The (001) facet of Au5Cu6Zn [Immm] (17.7 Å thick) was studied in r2SCAN+D4 (remark: doubtful), where its density of states within about 0.2 eV of the Fermi level equals 0.304 states/eV per atom.
Within PET-MAD-S 1.6 (machine-learned potential), Sc5Ru4Rh [P4/mmm] (remark: without LO-TO splitting) is found to have a top optical phonon of 297 cm⁻¹.
A neutral Se vacancy in Y8CSe3S4 [R-3m] (32-atom cell) was studied in LDA, where its density of states within about 0.4 eV of the Fermi level equals 0.375 states/eV per atom.
Within HSE06, the (110) facet of Hf2AgCu [P4mm] (14.1 Å thick) (remark: doubtful: it includes the strain energy of another functional's geometry) is found to have a surface energy of 1.82 J/m².